Computed values

At the r2SCAN level, a lutetium dopant on a gold site in A15 V<sub>3</sub>Au (12.5% Lu doping) shows a cell length a of 4.864 Å, a mean distance between the dopant and its 12 nearest neighbours of 2.778 Å and a relative change in volume per atom of 1.459 %.
According to r²SCAN+D3(BJ), a neutral Sc interstitial in Sc5CO5 in C2/m (33-atom cell) has a density of states within about 0.4 eV of the Fermi energy of 0.238 states/eV per atom.
At the r²SCAN+rVV10 level, ilmenite-type NaMnCl<sub>3</sub> shows a magnetization M of 1.00 μB/atom.
At the HSE06 level, Ag substituting for Pt (next to 8 Ni and 4 Pt) in Co2Pt5Ni5 in C2/m (1 in 15) (remark: doubtful: the cells may be in different spin or electronic states, so their differences needn't come from the stated change) shows a density of states within about 0.4 eV of the Fermi energy of 0.289 states/eV per atom, a DOS spin polarization near E<sub>F</sub> of -24.72 % and a total spin magnetic moment of the cell of 33.52 Bohr magnetons.
At the LDA level, CuTeSe in P213 (remark: doubtful: it includes the strain energy of another functional's geometry) shows a ΔE<sub>f</sub> of 0.00 eV/atom.
According to r²SCAN+D3(BJ)-ATM, Re substituting for Y in Y2BiO2 in I4/mmm (1 in 10) has a substitution energy of 8.83 eV.
According to rev-vdW-DF2, BeSe<sub>8</sub> in P1 (intermediate pair configuration) has a binding energy E<sub>b</sub> of the defect pair (negative for attraction) of -0.897 eV.
At the HSE06 level, In<sub>3</sub>P<sub>2</sub>Sb in Cmc2<sub>1</sub> shows a calculated energy gap of 0.61 eV.
At the PBEsol level, the (100) surface of ScZrTi<sub>2</sub>P<sub>2</sub> in I4mm (3.7 Å thick layer) shows a density of states within about 0.2 eV of the Fermi energy of 1.627 states/eV per atom.
At the HSE06 level, a two-dimensional crystal of HfZrS<sub>2</sub>Se<sub>2</sub> shows a calculated max. energy gap near E<sub>F</sub> of 1.556 eV and a calculated energy gap between occupied and unoccupied states of 1.556 eV.
According to mBEEF, the (11-20) surface of In3Al2P4Sb in R3m (8.3 Å film) (remark: doubtful: it includes the strain energy of another functional's geometry) has a specific surface energy of 0.64 J m⁻².
According to MS1, the (100) surface of InAl<sub>8</sub> in I4/mmm (13.2 Å thick layer) has a calculated energy gap of 0.00 eV.